Q: What does WC give for a (100) slab of AgLaSrSe3 (#11) (7.6-Å-thick slab) (remark: doubtful: it includes the strain energy of another functional's geometry)?
A: The surface formation energy is 0.8 J/m².

Task: estimate the PET-MAD-S 1.6 (machine-learned potential) result for a neutral Sr vacancy (next to 4 Sn and 12 Zn) in Sn3Zn5Sr2 (#99) (supercell size: 30 atoms, reference: pure elements).
Answer: energy of formation 3.2 eV

Q: What does vdW-DF3-opt2 give for the (110) surface of La3Cu2Zn (P4/mmm) (10.3 Å film) (remark: doubtful: it includes the strain energy of another functional's geometry)?
A: The surface formation energy is 0.9 J/m².

Task: estimate the DFT-r2SCAN result for high-pressure clinoenstatite (MgSiO3) (C2/c).
Answer: a-axis length 9.390 Å, b-axis lattice constant 8.818 Å, unit cell dimension c 4.994 Å and lattice parameter β (conventional cell) 102.5 deg

Task: estimate the DFT-PBEsol result for HgZnS2 (#26).
Answer: electron band mass 0.08 m_e

Task: estimate the PET-MAD-S 1.6 (machine-learned potential) result for Zn2SnSeS3 (Cm).
Answer: compression modulus 47 GPa

Task: estimate the DFT (LDA) result for Nb substituting for W in MoWS2Se2 (#31) (on 1 of 4 sublattice sites) (remark: doubtful: it includes the strain energy of another functional's geometry).
Answer: energy of substitution -0.7 eV

Task: estimate the DFT-HSE06 result for a (10-10) slab of AlHf2C MAX phase (#194) (5.6-Å-thick slab).
Answer: theoretical bandgap energy 0.0 eV

Q: What does DFT-PBEsol give for ZnRhIrTa (#119)?
A: The N(E) within ~0.4 eV of E_F is 0.307 states/eV per atom, the Voigt–Reuss–Hill shear modulus is 99.01 GPa, the E_Hill is 263.5 GPa, the c11 is 331.7 GPa, the c12 is 204.0 GPa and the c13 is 228.3 GPa.

Q: What does PBEsol+U give for Fe substituting for Cd in zinc-blende cadmium sulphide (on 1 of 16 sublattice sites)?
A: The total spin magnetic moment of the cell is 4.029 μB and the maximum local spin moment is 3.423 μB.

Q: What does N12 give for CoFe14Mn (#65)?
A: The N(E) within ~0.4 eV of E_F is 1.026 states/eV per atom, the spin polarisation in the vicinity of the Fermi level is 26.27 % and the maximum local spin moment is 2.236 μB.

Task: estimate the DFT-HSE06 result for Ga substituting for Si (site 2 of 4) in NiPd3Si4 (#6) (on 1 of 16 sublattice sites).
Answer: N(E) within ~0.4 eV of E_F 0.219 states/eV per atom

Task: estimate the DFT-PBEsol result for Ni2PtPd5Co4 (#1).
Answer: N(E) within ~0.4 eV of E_F 1.175 states/eV per atom, spin polarisation in the vicinity of the Fermi level -63.25 %, maximum local spin moment 1.964 μB and ΔH_mix relative to Co2Pd3Ni (Cm) and Co2Pt3Ni (Cm) -0.696 meV per atom

Task: estimate the DFT-HSE06 result for a (11-20) slab of Rb4SSe (#166) (8.3-Å-thick slab).
Answer: theoretical bandgap energy 2.2 eV

Q: What does DFT-PBEsol give for neutral antisite Nb on the Ta sublattice in W3Nb2TaC3 (#156) (supercell size: 36 atoms, reference: pure elements)?
A: The energy of formation is 0.1 eV.

Q: What does DFT-HSE06 give for NaAlSn2O6 (R3)?
A: The theoretical bandgap energy is 3.7 eV.